Simulation summary

r²SCAN gives an aluminum vacancy defect in Cu3Al (No. 59) (a < b setting) (remark: this method missed its lab check on diffusion in compounds; its lowest form is Cu vacancy plus Cu on Al's site) a migration barrier counted from the lowest metastable state on its path (along b) of 1.08 eV, a saddle-point energy relative to the unreconstructed defect (along b) of 0.95 eV, a migration barrier (along c) of 4.40 eV, an activation energy of diffusion, formation plus migration (along c, stoichiometric crystal at 300 °C) of 5.76 eV and a migration barrier counted from the lowest metastable state on its path (along c) of 4.24 eV.
GGA-PBEsol predicts that the V adatom on the Si/V-terminated C40-VSi2(0001) surface (ideal truncation of the bulk crystal) (remark: the same calculation in r2SCAN missed its lab check on pure metals' adatoms; its lowest form is V on Si's site plus Si adatom; a lower path may exist; uses lower magnetic states in which it wasn't relaxed; this ideal face wouldn't be stable in equilibrium; the path runs obliquely to this direction) has a migration barrier counted from the lowest metastable state on its path (along the faster of two perpendicular surface axes) of 1.60 eV and a saddle-point energy relative to the unreconstructed defect (along the faster of two perpendicular surface axes) of 0.71 eV.